First-principles data

According to r2SCAN, GaAl₂P₃ (space group Pmn2₁) has a calculated smallest valence-to-conduction band gap at the same k-point of 1.842 eV.
According to r2SCAN+D3(BJ), strontium zinc oxide (space group P3₁21) has a conduction-band effective mass of 0.38 m0.
According to HSE06, Cd3PBrI2 (space group Pm) has a ΔEf of -0.66 eV atom⁻¹.
At the vdW-DF3-opt2 level, CH4 (space group I-43m) (at 1 GPa) shows a calculated smallest valence-to-conduction band gap at the same k-point of 7.806 eV.
According to r2SCAN, Co₃Pt (space group Pm-3m) has a lowest zone-centre optic mode frequency (negative when imaginary) of 124.5 cm^-1.
At the r2SCAN level, zinc aluminate spinel (space group Fd-3m) shows a lattice parameter a of 8.079 Å, a volumetric mass density of 4.619 g/cm^3, a nearest-neighbor distance averaged over all atoms of 1.917 Å, a d_min(Zn–first shell) of 1.947 Å and a longest Zn bond length in the first coordination shell of 1.947 Å. As measured, ZnAl2O4 (Fd-3m) has a = 8.086 Å (spinel, X-ray diffraction) and a density of 4.62 g/cm³ (gahnite, 298 K, specific gravity).
According to PBEsol, Na₂Al₂Se₃S (space group P1) has a conduction-band effective mass of 0.22 m0.
According to HSE06+D3(BJ), Zr₂GeAsTe₂ (space group P-4m2) has a calculated band gap Eg of 0.00 eV.
According to HSE06, ScSbNi₂O₆ (space group R3) (-1.5% (11-20) biaxial strain) (remark: not the ground state) has a lowest zone-centre optic mode frequency (negative when imaginary) of 183.2 cm^-1.
At the PBEsol level, RbBiSTe (space group R3m) shows a volume per atom of 32.6 Å3/atom.
According to r2SCAN, Sn₃S₂Te (space group P-3m1) (in the Pb₃S₂Te lattice) has a nearest-neighbor distance averaged over all atoms of 3.045 Å and an average distance from the Sn site to its 6 nearest neighbors of 3.082 Å.
At the r2SCAN+SOC level, SnSi4Ge2C3 (space group Cm) shows a volume per atom of 15.1 Å3/atom.
At the r2SCAN level, Sc₃Al₂AgSe₈ (space group R3m) shows a volume per atom of 23.9 Å3/atom.
According to MACE-MPA-0 (machine-learned potential), Cs₂CuAuBr₆ (space group I4/mmm) has a lowest zone-centre optic mode frequency (negative when imaginary) of 18.94 cm^-1.
At the r2SCAN+SOC level, ordered PtIn₀.₅Ga₀.₅ (space group P4/mmm) shows a ΔEf of -0.46 eV atom⁻¹.
According to LDA, iridium oxide (space group P4₂/mnm) has a density of states within about 0.2 eV of the Fermi energy of 0.468 states/eV per atom.